Simulation summary

formula & space group & case & functional & remark & result \\
\hline
one Cl atom replacing one O atom in amorphous In-Ga-Zn oxide (In:Ga:Zn atomic ratio 1:1:2) & - & on the O site with neighbors Zn (1.93 Å), Zn (2.01 Å), In (2.08 Å) and Zn (2.11 Å) in the pristine host & HSE06 (relaxed in HSE06) & a learned potential made the glass; not checked against measurements; one site in one model; includes a lasting rearrangement of the glass & V_O filling energy per ½Cl$_{2}$ (charge 0 vacant, +1 occupied, ε$_{F}$ at the CBM, negative if energy is released) -1.48 eV \\
dissociation step [Pb(C$_{6}$H$_{5}$O$_{2}$)(H$_{2}$O)$_{2}$]⁺ = [Pb(C$_{6}$H$_{4}$O$_{2}$)(H$_{2}$O)$_{2}$] + H⁺ (aqueous) & - & ligand, in any protonation state: catecholate & r²SCAN-D4/SMD//B3LYP-D4 with no outer waters and a literature proton hydration energy & the same calculation in ωB97M-V/SMD missed its lab check; the method's mean absolute error on like measurements is 4.0 log units & negative base-10 logarithm of the acid dissociation constant at 25 °C 3.1 \\
amorphous In-Ga-O with In:Ga = 1:1 & - & Ga atom (bonded to 4 O; 3.75 Å from the defect) at an O vacancy (charge +2; the missing O was bonded to 2 In and 1 Ga; nearest metals In at 2.3 Å, In at 2.4 Å, Ga at 3.3 Å, In at 3.4 Å and In at 3.6 Å) & r2SCAN & not checked against measurements; a learned potential made the glass; without the cell's charged background, about 0.2 eV higher per unit of positive charge; with the core hole its sign may differ & initial-state ΔBE(Ga 1s) vs. the Ga mean in the defect-free film 0.27 eV; Ga 1s binding energy shift without final-state effects, relative to the same atom in the absence of the defect 0.34 eV \\
o-HfO$_{2}$ & Pca2$_{1}$, no. 29 & pair made of Hf-site Si and a native O interstitial, charge +2, at a 3-fold site of O, C1 symmetry, local vibrational mode: the 4th highest of 4, mainly a stretch of O-O & r2SCAN & - & normalised kinetic energy distribution (KED) weight in the mode for a neighbouring O atom 1.49 Å away from the defect's O 0.48; squared mass-weighted eigenvector weight on the defect's O having the longer O-O nearest-neighbor distance 0.41; squared amplitude of the normalised mass-weighted eigenvector on one O atom at a distance of 1.66 Å from the defect Si 0.05 \\
amorphous In2O3 & - & O atom (bonded to 4 In; 3.01 Å from the defect) at an O vacancy (charge +2; the missing O was bonded to 4 In; nearest metals In at 2.4 Å, In at 2.4 Å, In at 2.4 Å, In at 2.5 Å and In at 3.1 Å) & LAK on r²SCAN geometries & such values missed their lab check; a learned potential made the glass & ¹⁷O NMR quadrupolar coupling parameter C_Q 0.50 MHz \\
NH$_{2}$- and NH-covered beta-phase Si$_{3}$N$_{4}$(0001) (6.0 and 6.0 per nm², respectively) & - & Cl atom (in BClH3N2; bonded to B; accepting an H bond from N) of the adsorbed product of the step N-BCl2* + N2H4 → N-BCl(NHNH2)* + HCl (earlier: BCl3 binds at N-H and loses Cl as HCl), coverage = 0.67/nm2 & r²SCAN ΔSCF on r²SCAN+rVV10 geometries & not checked against measurements; the product may have lower forms & Cl 2p3/2 XPS chemical shift referenced to the Cl atom bonded to B in the free BCl$_{3}$ molecule -3.00 eV; ΔBE_initial(Cl 2p3/2) vs. Cl bonded to B in BCl$_{3}$(g) -1.87 eV; final-state effect on the Cl 2p3/2 core-electron binding energy shift from Cl bonded to B in gaseous BCl$_{3}$ -1.13 eV \\
the reaction CH3CH(CH3)CH3* → CH3C(CH3)CH3* + H* on Al-terminated NiAl(100) & - & - & RPBE//rev-vdW-DF2 & - & transition-state energy relative to the gas-phase reactant 1.70 eV \\
α-cristobalite SiO2(101) with 4.9 single silanols per nm² & - & band of the O-H stretch of weakly hydrogen-bonded OH bonded to Si (one mode per cell) at the reacting site before the step Ge-O-H* + Hf(NMe2)4 → Ge-O-Hf(NMe2)3* + HNMe2 (earlier: GeCl4 binds at O-H and loses Cl as HCl, then H2O replaces the grafted group's Cl with OH, releasing HCl (three times)), 1.6 nm² cell & r²SCAN+rVV10 & such values missed their lab check in r2SCAN+rVV10 & vibrational frequency in the harmonic approximation 3754 cm^-1; harmonic band position after H → D exchange 2734 cm^-1 \\
ClF$_{3}$/Cl/Si$_{0.5}$Ge$_{0.5}$(100)-(2×1) with 1 ML Cl, i.e. one Cl per surface dimer atom & - & not dissociated, surface concentration 0.82E14 cm-2 & r²SCAN+rVV10 & one random arrangement of the alloy; at best metastable, as a reacted form is lower in r2SCAN+rVV10 & net atoms-in-molecules (Bader) charge on the adsorbate -0.18 e; E$_{vac}$(after adsorption) − E$_{vac}$(before adsorption) 0.02 eV \\
the reaction Ru(cod)(CO)3* → Ru(cyclo[CCH2CH2CHCHCH2CH2CH])(CO)3* + H* on Ru(0001) precovered with 1.3 cod per nm² & - & 1.59 nm² cell, cod: 1,5-cyclooctadiene & harmonic transition-state theory on RPBE//rev-vdW-DF2 & only an estimate, as no saddle converged; may be too fast, as any rise to the separated fragments isn't counted & log10 of the reactive sticking probability at 300 °C, assuming no blocking by the layer -5.0 \\
H-terminated Si(001)-(2×1) with rebonded SB steps & - & reaction SiH3(g) + H* → SiH4(g) (abstraction by a radical) at a surface Si atom that is rebonded to a step, A = 4.73 nm² per surface cell & rev-vdW-DF2//r²SCAN+rVV10 & r2SCAN+rVV10 missed its lab check on barriers; a barrierless path may exist & transition-state energy relative to the separated reactants -0.19 eV; reverse barrier height with respect to the products in their adsorbed state 0.58 eV \\
LiF(100) & - & ligand transfer F* + ZrCl4 → Cl* + ZrFCl3, which hands Cl to a top Li atom (originally bonded to 5 F), surface area of 1.18 nm² per cell & r²SCAN+rVV10 & - & zero-point correction to the adsorption energy before reaction 0.01 eV; zero-point vibrational energy correction to the overall reaction energy, separated reactants to separated products 0.00 eV \\
m-phase ZrO$_{2}$ (P21/c) containing yttrium at 6.25% and niobium at 6.25% of all cations & - & epitaxially strained to the (001) plane of the polar phase at +2% biaxial strain, in its own lowest-energy orientation, single Zr$_{28}$Y$_{2}$Nb$_{2}$O$_{64}$ SQS & HSE06 on r²SCAN+rVV10 geometries & not checked against measurements & E$_{HOMO}$ − E$_{HOMO}$(polar Pca2_1 film), anion-aligned 0.04 eV; CBM relative to the polar Pca21 film's CBM, anion-aligned -0.10 eV \\
gas-phase dissociative ionization e⁻ + MgCp(NEt2) → MgCp⁺ + NEt2 + 2 e⁻ & - & - & r²SCAN-D4//ωB97X-D3(BJ) & not checked against measurements & thermochemical reaction threshold ΔE(0 K) 9.39 eV \\
gaseous Ru(PF3)5 & - & name: pentakis(trifluorophosphine)ruthenium & binary-encounter-Bethe (BEB) theory on Hartree-Fock orbitals with an ωB97M-V threshold & not checked against measurements & ionization rate constant K$_{iz}$ for Maxwellian electrons at T$_{e}$ = 2 eV 3.7e-16 m³/s; ionization rate constant K$_{iz}$ for Maxwellian electrons at T$_{e}$ = 3 eV 2.7e-15 m³/s; ionization rate constant K$_{iz}$ for Maxwellian electrons at T$_{e}$ = 5 eV 1.8e-14 m³/s; ionization rate constant K$_{iz}$ for Maxwellian electrons at T$_{e}$ = 10 eV 1.2e-13 m³/s \\
Te-doped 2H-MoSe$_{2}$ (P63/mmc, 6.25% of Se sites substituted, 2.0×10²¹ cm⁻³) & - & bulk layered material, ordered neutral dopants, lattice constants fixed at pristine r2SCAN+rVV10 values, SOC neglected & HSE06 on r²SCAN+rVV10 geometries & not checked against measurements & energy of the conduction-band valley at fractional position 0.25 along the K→H line relative to the conduction-band minimum, undoped host 0.171 eV; doping-induced change in the energy of the electron valley at 0.25 along the K→H line above the conduction band edge 0.089 eV; energy separation of the K valence valley below the VBM in the pristine host 0.274 eV; doping-induced change in the K valence valley depth beneath the valence band top -0.013 eV \\